Calculated properties

MACE-MPA-0+D3(BJ) (machine-learned potential) predicts that AlGaAs2 [P3m1] (2 + 2 superlattice) has a bulk modulus of 83 GPa.

PET-MAD-S 1.6 (machine-learned potential) gives Si4 Ta1 Ti1 Zr2 [#6] (1/1 superlattice) a bulk modulus of 146 GPa.

MACE-MPA-0 (machine-learned potential) gives CrMoNi6 [P21/m] (2 + 2 superlattice) (remark: not the ground state) a bulk modulus of 214 GPa.

MACE-MPA-0 (machine-learned potential) gives Nb1 O4 V1 [#31] (2/2 superlattice) a bulk modulus of 144 GPa.

EAM (force field) predicts that Co1 Cu1 Fe4 Ni2 [#123] (1/1 superlattice) has a bulk modulus of 136 GPa.

PET-OMAD-S (machine-learned potential) predicts that PtPdSiGe [Pmc21] (1 + 1 superlattice) has a bulk modulus of 158 GPa.

PET-OMAD-S (machine-learned potential) gives Ta2 Ti1 W2 Zr1 [#53] (2/2 superlattice) a bulk modulus of 184 GPa.

PET-OMat-S (machine-learned potential) gives Li2 Rb2 S1 Se1 [#25] (3/3 superlattice) a bulk modulus of 22 GPa.

PBE predicts that C1 N1 Nb1 Zr1 [#99] (2/2 superlattice) has a bulk modulus of 258 GPa.

PET-OMat-S (machine-learned potential) gives Co1 Ge1 Ni1 Si1 [#31] (2/2 superlattice) a bulk modulus of 159 GPa.

SevenNet-l3i5 (machine-learned potential) predicts that Al1 Ga2 In1 O6 [#6] (2/2 superlattice) has a bulk modulus of 142 GPa.

SevenNet-0 (machine-learned potential) gives Ba1 O4 Sr1 [#12] (2/2 superlattice) a bulk modulus of 49 GPa.

PET-OMAD-S (machine-learned potential) gives S1 Se1 Ti1 W1 [#156] a bulk modulus of 171 GPa.

PET-OMAD-S (machine-learned potential) predicts that C1 Hf1 N1 Zr1 [#6] (2/2 superlattice) has a bulk modulus of 231 GPa.

PBEsol predicts that Cu2 Ga1 O4 Sc1 [#187] (2/2 superlattice) has a bulk modulus of 154 GPa.

PET-OMat-S (machine-learned potential) predicts that NbSiC2 [P63mc] has a bulk modulus of 186 GPa.

PET-OMat-S+D3(BJ) (machine-learned potential) gives Ca1 H4 Sr1 [#129] (2/2 superlattice) a bulk modulus of 40 GPa.

SevenNet-0 (machine-learned potential) predicts that Co2 Ge1 Pd2 Si3 [#6] has a bulk modulus of 168 GPa.

MACE-MPA-0 (machine-learned potential) gives Pt2GeSi [Pmn21] a bulk modulus of 171 GPa.

MACE-MPA-0 (machine-learned potential) gives MgHg2Se3 [C2] (remark: doubtful: it relaxed to a cell whose proportions differ from the given one's by over 8%) a bulk modulus of 17 GPa.

SevenNet-l3i5 (machine-learned potential) gives KNaTaNbO6 [R3] (1 + 1 superlattice) a bulk modulus of 137 GPa.

SevenNet-0 (machine-learned potential) predicts that Al2AsP [R3m] (2 + 2 superlattice) has a bulk modulus of 79 GPa.

When KCl (Pm-3m) is measured, the bulk modulus is 22.2 GPa (CsCl structure, high-pressure phase, equation-of-state fit extrapolated to zero pressure, high-pressure X-ray diffraction). LDA gives B2 KCl [Pm-3m] a bulk modulus of 29 GPa.

PET-OMAD-S (machine-learned potential) gives Hf1 Li2 V1 [#47] a bulk modulus of 58 GPa.